First-principles data

With PET-MAD-S 1.6 (machine-learned potential), we obtain for Ti3TaGa2C2 (P3m1) a lowest optical phonon at the zone centre (negative if imaginary) of 79.70 cm⁻¹.
Calculations on Li2InGaSe4 (I-4, tetragonal) (uniaxial strain ∥ [001]: +1%) with DFT-r2SCAN (remark: without LO-TO splitting) yield a highest zone-center phonon of 353 cm-1.
Calculations on LaSc2In2N5 (C2/m, monoclinic) with DFT-r2SCAN yield an electron effective mass of 0.53 m_e.
Calculations on CrMo2Ru6Si3 (Immm) with DFT-HSE06 (remark: doubtful: the cell isn't fully relaxed) yield a density of states within about 0.4 eV of the Fermi level of 0.265 states/eV per atom, a spin polarisation near the Fermi level of 92.59 % and a largest spin moment on one atom of 2.952 μB.
With DFT-HSE06, we obtain for Sc2BiSbSe2 (P4mm) a volume of 25 Å³/atom.
With MACE-MPA-0+D3(BJ) (machine-learned potential), we obtain for K2CuIrH6 (P-3m1, trigonal) (remark: without LO-TO splitting) a highest zone-center phonon of 1901 cm-1.
With DFT-PBEsol, we obtain for PdAu2Sn4 (R-3m, rhombohedral) a density of states within about 0.2 eV of the Fermi level of 0.421 states/eV per atom.
Calculations on Pb2CdI6 (P-31m, trigonal) (-0.75% (0001) biaxial strain) with HSE06+D3 yield a volume of 42 Å³/atom.